{"compound": "CoAu5", "space_group": "P4/mmm", "method": "r2SCAN", "volume [Å^3/atom]": 16.6}
{"compound": "Zr₃NiIr₂Zn₂Ga", "space_group": "Amm2", "method": "r2SCAN", "ħω_p [eV]": 3.32, "Fermi-surface rms average of vF [×10⁵ m/s]": 3.34, "resistivity–mean free path product (ρλ) [×10⁻¹⁶ Ω m²]": 17.2, "minimum plasma frequency [eV]": 2.49, "maximum plasma frequency [eV]": 4.52, "resistivity × MFP along the best axis [×10⁻¹⁶ Ω m²]": 10.5}
{"compound": "CsNiPdF₆", "space_group": "C2", "method": "r²SCAN+U", "me* at 17° from [101] [mₑ]": 20, "b-axis electron effective mass [mₑ]": 25}
{"compound": "CuMo₂O₇", "space_group": "P2/c", "method": "r2SCAN", "nearest-neighbour Mo–O distance [angstrom]": 1.72, "nearest-neighbour Cu–O distance [angstrom]": 1.89}
{"compound": "Li₃Sc₂PuS₆", "space_group": "C2/m", "method": "HSE06", "calculated minimum vertical gap between the valence and conduction bands [eV]": 2.28}
{"compound": "Ag₂Au₃Zn₇", "space_group": "P2/m", "method": "r2SCAN", "bare conduction-electron plasma energy Ep [eV]": 7.16, "lowest principal unscreened plasma frequency [eV]": 5.46, "lowest plasmon excitation energy [eV]": 10.56, "−ε1/ε2 at 633 nm": 0.60, "solar absorptivity of the opaque material [%]": 26, "visible light transmittance of a 10 nm film [%]": 18}
{"compound": "CdInPuBr₆", "space_group": "P-31c", "method": "r²SCAN+U", "zz component of the Cd electric-field-gradient tensor in its principal axis system [×10²¹ V/m²]": 0.26, "ηQ(Cd)": 0.90, "zz component of the In electric-field-gradient tensor in its principal axis system [×10²¹ V/m²]": -0.60, "ηQ(In)": 0.61, "magnitude of CQ(In) [MHz]": 11.1, "highest NQR transition frequency for In [MHz]": 1.80}
{"compound": "Rb₃Dy₂TmO₆", "space_group": "C2/m", "method": "r²SCAN shifted to the HSE06 gap", "index of refraction at 589 nm for light polarized perpendicular to the ab-plane": 1.81, "refractive index n along [100] at λ = 589 nm": 1.88, "index of refraction for b-polarized light (589 nm)": 1.88}